DFT results

Compound & System & Method & Remark & Electronic reaction energy [eV] & Reaction free energy with each gas at 1 bar (200 °C) [eV] & Reaction free energy with each gas at 1 bar (300 °C) [eV] & Reaction free energy with each gas at 1 bar (400 °C) [eV] \\
\hline
reaction MoCp(CO)2(NO)(g) + 2/3 CH3CH2OH(g) → Mo(s) + 5/6 CpH(g) + 1/6 CH2CHCCH(g) + 2/3 CH3CHO(g) + 3/2 CO2(g) + 2/3 HCN(g) + 1/6 N2(g) & - & r2SCAN+rVV10//rev-vdW-DF2 & this method missed its lab check, putting depositions too far uphill & 0.36 & -1.36 & -1.69 & -2.01 \\
reaction Ir(CH2CHCH2)(CO)3(g) → Ir(s) + CH2CCH2(g) + 3 CO(g) + 1/2 H2(g) & - & rev-vdW-DF2 & this method missed its lab check, putting depositions too far uphill & 3.26 & 0.56 & 0.07 & -0.42 \\
reaction Ru(CH2CHCHCH2)(PhEt)(g) + 12 (CH3)2NNH2(g) → Ru(s) + 12 CH3NCH2(g) + 12 HCN(g) + 20 H2(g) & PhEt: ethylbenzene & r2SCAN+rVV10//rev-vdW-DF2 & this method missed its lab check, putting depositions too far uphill & 25.29 & -2.11 & -6.60 & -11.16 \\